With r²SCAN, we obtain for K2CdCl2Br2 (No. 139) a volume of 31.7 Å³ per atom.
Calculations on K3Na6As2P (Immm) (+1.5% biaxial strain in the (010) plane) with PET-OMat-S (machine-learned potential) yield a volume of 25.7 Å³ per atom.
Calculations on PdPtAg2 (No. 22) with vdW-DF3-opt1 yield a volume of 15.9 Å³ per atom.
With SevenNet-l3i5 (machine-learned potential), we obtain for Rb5NaO2Te (No. 123) a volume of 36.3 Å³ per atom.
With GGA-PBEsol, we obtain for ordered Mg0.5Zn0.5O (No. 59) (under biaxial strain of -0.75% in the (100) plane) a volume of 9.4 Å³ per atom.
With GGA-PBEsol, we obtain for ordered Ge0.5Si0.5C (No. 160) (uniaxially strained by -1% along [0001]) a volume of 11.5 Å³ per atom.
With GGA-PBEsol, we obtain for YAgOSe (P4/nmm) a volume of 17.6 Å³ per atom.
With GGA-PBEsol, we obtain for PdNiSn4 (No. 123) (pressure: 4 GPa) a volume of 20.3 Å³ per atom.
Calculations on ordered LaGaTe0.5Se1.5 (No. 6) with GGA-PBEsol yield a volume of 24.9 Å³ per atom.
Calculations on MgSnPAs (No. 9) with GGA-PBEsol yield a volume of 26.1 Å³ per atom.
Calculations on Al5B2P2N5 (No. 160) with PET-MAD-S 1.6 (machine-learned potential) yield a volume of 11.1 Å³ per atom.
With r²SCAN, we obtain for BiSbIn2O6 (No. 31) (uniaxially strained by -1% along [001]) a volume of 13.6 Å³ per atom.